{"compound": "Ti3Ru3AsP2", "space_group": "Pnma", "system": "(111) surface", "method": "r2SCAN+rVV10", "work function [eV]": 4.19}